Calculated properties

Formula; System; Functional; Length of the forming H–H bond [angstrom]; Mayer bond order of the forming H-H bond
transition state of the gas-phase protolysis NbH3Cp2 + HCOOH → NbH2(HCOO)Cp2 + H2; singlet PES; ωB97X-D3(BJ); 0.78; 0.82
gas-phase TS for protolytic formation of SiCl2I2 from SiHCl2I and HI with release of H2; singlet PES; ωB97X-D3(BJ); 0.92; 0.42